1. SbBrCl$_3$ (P1), neutral missing chlorine atom (VCl) (site 4 of 6), 30-atom cell, from the pure elements: DFT (LDA) (remark: doubtful: it includes the strain energy of another functional's geometry) defect formation energy 1.1 eV
2. W$_3$MoS$_3$Se$_5$ (P3m1), neutral missing sulfur atom (VS) (site 2 of 3), 36-atom cell, from the pure elements: DFT-r2SCAN (remark: doubtful: it includes the strain energy of another functional's geometry) defect formation energy 3.6 eV
3. ZrSnS$_2$Te$_2$ (P$\bar{3}$m1), neutral missing zirconium atom (VZr), 24-atom cell, from the pure elements: MACE-MPA-0 (machine-learned potential) (remark: doubtful: it includes the strain energy of another functional's geometry) defect formation energy 5.7 eV
4. Zr$_3$IrRhNiAl$_3$ (P3), neutral aluminum antisite on the zirconium site (AlZr), 27-atom cell, from the pure elements: DFT (LDA) (remark: doubtful: it includes the strain energy of another functional's geometry) defect formation energy 1.2 eV
5. TaVMoC2 (R3m), neutral Mo-on-V antisite, 35-atom cell, from the pure elements: DFT-r2SCAN defect formation energy 1.4 eV
6. CsRb$_2$IrO$_4$ (I$\bar{4}$m2), neutral oxygen self-interstitial (O$_{\mathrm{i}}$), 32-atom cell, from the pure elements: DFT-PBEsol defect formation energy -0.6 eV
7. Ba$_2$La$_4$Sb$_3$O$_2$ (I4/mmm), neutral missing oxygen atom (VO), 33-atom cell, from the pure elements: r2SCAN+D3(BJ) defect formation energy 6.8 eV
8. Ca$_2$PbI$_6$ (P$\bar{3}$1m), neutral lead antisite on the calcium site (PbCa), 27-atom cell, from the pure elements: rVV10 defect formation energy 3.0 eV